Computed values

r2SCAN molecular dynamics gives one impact of a neutral 50 eV Ar atom on uncovered Cu(111) substrate (impact at 75° to the surface normal on a slab at 0 K, incoming line at perpendicular distances of 1.68 and 0.98 Å from two uppermost Cu atoms, depth positive below the highest host atom and negative above) (remark: one trajectory, not a mean) a gain in potential energy (at 25.9 fs) of 0.04 eV, a gain in potential energy (at 30.1 fs) of 0.10 eV, a gain in potential energy (at 59.7 fs) of 2.48 eV, a gain in potential energy (at 74.4 fs) of 4.25 eV, a gain in potential energy (at 85.8 fs) of 1.76 eV and a gain in potential energy (at 115.9 fs) of 1.31 eV. r2SCAN gives Zn substituting for Si at the (131) twin boundary in C54 TiSi2 (1.37 solute atoms per nm², with a the shortest axis and c the longest) (remark: not checked against measurements) a segregation energy from the same sort of site in bulk TiSi2 (negative if bound) (most stable site) of -0.57 eV. RPBE//rev-vdW-DF2 gives NiCl2 adsorbate on NiAl(100), Al-terminated (remark: the same calculation in rev-vdW-DF2 missed its lab check on binding energies) a harmonic free energy of adsorption at 10 Pa (200 °C) of -3.13 eV, a harmonic free energy of adsorption at 10 Pa (300 °C) of -2.86 eV and a harmonic free energy of adsorption at 10 Pa (400 °C) of -2.60 eV. r2SCAN predicts that an In atom (bonded to 6 O; to 7 O without the defect; 2.43 Å from the defect) at an O vacancy holding one H (charge +1; as H on metal; the missing O was bonded to 2 In and 2 Ga; nearest metals Ga at 1.8 Å, In at 2.2 Å, Ga at 2.3 Å, In at 2.4 Å and Ga at 3.4 Å) in a-InGaO (In:Ga = 2:1) (remark: such values missed their lab check, which had only other elements; a learned potential made the glass; the structure isn't a minimum in HSE06) has a quadrupole coupling C_Q of ¹¹⁵In of -271 MHz and a field-gradient asymmetry η of 0.20.